crystal & case & method & remark & segregation energy at the most favorable segregation site, referenced to the lowest-energy bulk Cu site (negative means segregation is favorable) [eV] \\
\hline
Al at the Σ9 (111)/(-1-15)[1-10] asymmetric tilt grain boundary in fcc Cu & 1.0 solutes per nm² of boundary & r2SCAN & this method missed its lab check; a lower structure may exist & -0.16 \\